When a tetragonal P4mm BaTiO3(001) ferroelectric capacitor with Pt(001) electrodes under short-circuit boundary conditions (21 cation planes thick, ending in TiO2, fcc Pt strained to fit the film, abrupt single-domain model) is calculated with r2SCAN+rVV10 (remark: not checked against measurements), the minor principal strain imposed on the electrode to fit the film (positive in tension) is 0.8 % and the first principal strain ε1 of the electrode lattice-matched to the film (tension positive) is 0.8 %.
When a-In-Zn-O (In:Zn = 2:1) containing an F_i defect (site occupied as fluoride at defect charge -1, In cations 2.17, 2.19 and 2.50 Å from F, electron chemical potential at the CBM, ½F2 reference state) is calculated with HSE06 hybrid DFT (remark: a learned potential made the glass; not checked against measurements; one site in one model), the formation energy of the defect in the -1 charge state is -2.49 eV.